Computed values

Formula & Case & Method & Remark & Result \\
\hline
amorphous SiO$_{2}$ with an OH density of 4.1 nm⁻² and an adsorbed O-Ru(cymene)(chd·H)* left by O-H* + Ru(cymene)(chd) & reaction Ru(cymene)(chd·H)* + H2 → RuH(cymene)(chd·H)* + H* (with that H on an atom that held the fragment), 1.45 nm² supercell, gas pressure 10 Pa & transition-state theory on HSE06-D3(BJ)//r2SCAN+rVV10 & not checked against measurements; a by-product's leaving isn't counted; a lower path may exist; a product has no bond to the surface, and might desorb; one patch of a glass that a learned potential made; other bonds change too; the precursor's own reaction is doubtful; the product can fall back, so it assumes a further step that takes 1 s; the slab has a lower form & log10(r$_{net}$ / s⁻¹) per site at 150 °C, competing reactions neglected -8.5; log10(r$_{net}$ / s⁻¹) per site at 250 °C, competing reactions neglected -6.3; log10(r$_{net}$ / s⁻¹) per site at 350 °C, competing reactions neglected -5.2; log10(r$_{net}$ / s⁻¹) per site at 450 °C, competing reactions neglected -5.7 \\
bare TiN(100) & reaction RuCpEt(CO)2 → Ru(C5H5)Et(CO)* + CO* (RuCpEt(CO)2 = dicarbonyl(cyclopentadienyl)(ethyl)ruthenium) at a full inhibitor layer of bis(dimethylamino)dimethylsilane (bound by SiMe2(NMe2)2 → SiC4H12N* + C2H6N*; 1.1 per nm²), 1.78 nm² cell, gas at 10 Pa & transition-state theory on rev-vdW-DF2//r2SCAN+rVV10 & not checked against measurements; from a constrained structure, not a true saddle; its electronic state is in doubt; the product can fall back, so it assumes a further step that takes 1 s; with estimated vibrations & log10(r$_{net}$ / s⁻¹) per site at 150 °C, competing reactions neglected -23.7; log10(r$_{net}$ / s⁻¹) per site at 250 °C, competing reactions neglected -22.3; log10(r$_{net}$ / s⁻¹) per site at 350 °C, competing reactions neglected -21.3 \\
bare amorphous HfO2 & reaction Ru(tmm)(CO)3 → Ru(tmm)(CO)2* + CO (Ru(tmm)(CO)3 = tricarbonyl(trimethylenemethane)ruthenium) at a full inhibitor layer of (dimethylamino)trimethylsilane (bound by SiMe3(NMe2) → SiC3H9* + C2H6N*; 0.8 per nm²), 1.19 nm² cell & optB88-vdW//r2SCAN+rVV10 & not checked against measurements; one patch of a glass that a learned potential made & ΔE‡ relative to the separated reactants 0.48 eV; ΔE‡ (from the adsorbed state) 1.67 eV; TS energy on the inhibited surface relative to that on the uninhibited surface, each at its best site 0.35 eV; reaction energy from the separated reactants to the adsorbed products 0.08 eV; reaction energy to the fully separated products, referenced to the separated reactants 0.42 eV \\
bare W(110) & Mo(C6H6)2 adsorbed on a full inhibitor layer of aniline (bound by aniline → C6H6N* + ½ H2; 2.7 per nm²), less one molecule per cell,, 1.48 nm² cell & transition-state theory on r2SCAN+rVV10 & not checked against measurements; a structure isn't fully relaxed; with estimated vibrations & Arrhenius activation energy for molecular desorption (250 °C) 1.31 eV; log10(ν$_{des}$ / s⁻¹) for desorption of the intact molecule at 250 °C 17.6; log10 of the first-order rate constant for molecular desorption in s⁻¹ at 150 °C 1.9; log10 of the first-order rate constant for molecular desorption in s⁻¹ at 250 °C 5.0; log10 of the first-order rate constant for molecular desorption in s⁻¹ at 350 °C 7.0 \\